Simulation summary

At the r2SCAN meta-GGA level, MnAl<sub>2</sub> (space group C2/c) shows a B<sub>0</sub> of 96 GPa.

According to r2SCAN+U+rVV10, NiRuCl<sub>6</sub> (space group C2) has a V/N of 22.4 Å3/atom.

At the r2SCAN meta-GGA level, Ba<sub>2</sub>SnO<sub>3</sub> (space group P2<sub>1</sub>/c) shows a volumetric mass density of 5.89 g cm⁻³, a formation energy with respect to competing phases of -1 meV per atom and an E<sub>coh</sub> per atom of 5.09 eV/atom.

According to r2SCAN+rVV10, TiMn3RuP4 (space group Cmcm) has a ΔH<sub>f</sub> of -0.60 eV/atom.